DFT results

formula & case & method & remark & log10 of the fractional coverage of physisorbed or chemisorbed intact molecules in equilibrium with the gas at 250 °C, not counting reactions \\
\hline
a-SiO2 (4.1 OH/nm²) & tricarbonyl(cycloheptatriene)molybdenum adsorbed on a full inhibitor layer of trimethoxy(propyl)silane (bound by Si(nPr)(OMe)3 + H* → SiC5H13O2* + CH4O; 2.8 per nm²), less one molecule per cell,, 1.45 nm² cell, gas at 10 Pa & transition-state theory on optB88-vdW//r2SCAN+rVV10 & not checked against measurements; one patch of a glass that a learned potential made; the slab has a lower form; with estimated vibrations & -3.0 \\